First-principles data

| Crystal | Case | Method | Remark | Substitution energy [eV] |
|---|---|---|---|---|
| LiO4Br | Cl substituting for Br in a sheet, 1 in 4 | PBE | doubtful: it includes the strain energy of another functional's geometry | -1.44 |